Simulation summary

| Compound | Space group | System | Theory | Remark | Formation energy E_f [eV] |
|---|---|---|---|---|---|
| hcp Ag | - | neutral native Ag interstitial, 36-atom host supercell, chemical potentials taken from the elemental phases | EAM (force field) | - | 4.00 |
| wurtzite GaP | - | neutral interstitial H atom, supercell size: 36 atoms, chemical potential limit: Ga-rich | optB88-vdW | doubtful: it includes the strain energy of another functional's geometry | 2.17 |
| Sc2InGaO6 | Cm | neutral Ga-on-Sc antisite (site 2 of 2), 30-atom cell, from the pure elements | r²SCAN | - | 4.45 |
| ZrTiN | Cmmm | neutral Zr vacancy, 24-atom cell, from the pure elements | PET-MAD-S 1.6 (machine-learned potential) | - | 3.88 |
| HfReSi | P31m | neutral vacancy on the Hf sublattice, 27-atom host supercell, chemical potentials taken from the elemental phases | r²SCAN | - | 5.49 |
| KCuH3 | I4/mcm | neutral H vacancy (1-fold site), 30-atom cell, from the pure elements | PBE | - | 0.20 |
| Cr2Tl | I4/mmm | neutral vacancy on the Tl sublattice, supercell size: 27 atoms, chemical potential limit: Tl-rich | PBE | doubtful: it includes the strain energy of another functional's geometry | -0.05 |
| CN2Ti3 | P-3m1 | neutral C antisite on the N site, 24-atom host supercell, chemical potentials taken from the elemental phases | PBE | - | 1.55 |
| galena (PbS) | Fm-3m | neutral Pb vacancy, 32-atom cell, Pb-rich | SevenNet-l3i5 (machine-learned potential) | - | 1.70 |
| CuNiPt | F-43m | neutral vacancy on the Ni sublattice, 24-atom host supercell, chemical potentials taken from the elemental phases | PBEsol | - | 0.84 |
| Ba3HfO9Ti2 | Pmm2 | neutral vacancy on the O sublattice (site 3 of 6), 30-atom host supercell, chemical potentials taken from the elemental phases | r²SCAN | doubtful: it includes the strain energy of another functional's geometry | 5.97 |
| B2NP | R3m | neutral vacancy on the P sublattice, 52-atom host supercell, chemical potentials taken from the elemental phases | r²SCAN | - | 2.41 |
| GaSe | - | neutral vacancy on the Se sublattice in a sheet, supercell size: 64 atoms, chemical potential limit: Ga-rich | SevenNet-0 (machine-learned potential) | - | 0.80 |
| PdAu | R-3m | neutral Pd vacancy, 32-atom cell, Au-rich | PET-OMAD-S (machine-learned potential) | - | 1.23 |
| Sb4Te3Se3 | P1 | neutral Se vacancy (site 3 of 3), 30-atom cell, from the pure elements | vdW-DF-C09 | doubtful: it includes the strain energy of another functional's geometry | 1.90 |
| A15 Nb3Ge | Pm-3n | neutral Nb-on-Ge antisite, 32-atom cell, Ge-rich | PBE | - | 0.99 |